First-principles data

Within r2SCAN, monoclinic La<sub>8</sub>PdSn<sub>2</sub> (space group C2/m) is found to have a resistivity–mean free path product along the worst axis of 39.8 ×10⁻¹⁶ Ω m².
orthorhombic La<sub>3</sub>Bi<sub>2</sub>Te (space group Immm) was studied in r2SCAN+rVV10, where its DOS at E<sub>F</sub> with SOC equals 0.37 per eV per atom.
Within r2SCAN shifted to the HSE06 gap, monoclinic Zn<sub>2</sub>P<sub>2</sub>O<sub>7</sub> (space group C2) is found to have a n(589 nm) at 44° from the a axis of 1.56, a n (E ∥ b, λ = 589 nm) of 1.56 and a refractive index (589 nm, 24° from c) of 1.57.
elpasolite Rb<sub>2</sub>NaScF<sub>6</sub> was studied in r2SCAN+SOC, where its hole-band spin splitting equals 0.00 meV, its valence-band linear Rashba/Dresselhaus spin-splitting coefficient equals 0.00 eV Å, its conduction-band split-off energy equals 0.024 eV, its conduction band spin-splitting energy equals 0.00 meV and its conduction-band spin-splitting constant α equals 0.00 eV Å.